Calculated properties

r²SCAN+rVV10 predicts that palmierite-type barium orthovanadate (remark: without LO-TO splitting) has an ω_max(Γ) of 875 cm⁻¹.
r²SCAN0 predicts that c-boron nitride has a TO phonon frequency at Γ of 1085 cm⁻¹. Experiment gives it a zone-centre TO phonon of 1056 cm⁻¹ (cubic, polycrystal, 300 K, Raman).
r²SCAN0 gives vacancy-ordered double perovskite cesium hexabromotellurate(IV) a cell length a of 11.034 angstrom. Experimentally, Cs2TeBr6 (Fm-3m) has a = 10.919 Å (cubic).
LAK predicts that dysprosium sesquisulfide (Pnma) (remark: 4f levels left out) has a calculated Eg^dir of 1.46 eV. As measured, it has a band gap of 1.77 eV (orthorhombic).